compound	symmetry	case	functional	remark	result
Ti4CO5	No. 12	(001) face, O-terminated, with Ti beneath	r2SCAN+U	-	work function φ 3.1 eV
bixbyite In2O3	Ia-3	vacancy of In next to interstitial H	HSE06 hybrid DFT	the host may rearrange around v_In–H_i(+1)	metastable (+/0) donor level above the valence band 1.74 eV; metastable (+/0) donor level below the conduction band 0.86 eV
NaPr2OsO6	No. 14	(010) face, O-terminated, with O beneath, from the bulk band edges	r2SCAN meta-GGA	4f levels left out	ionization potential (IP) 5.0 eV
BaCaCuO3	No. 12	(11-1) face, Ca-terminated, with 2 O beneath	r2SCAN meta-GGA	-	local moment on the copper atoms nearest the surface 0.29 μ_B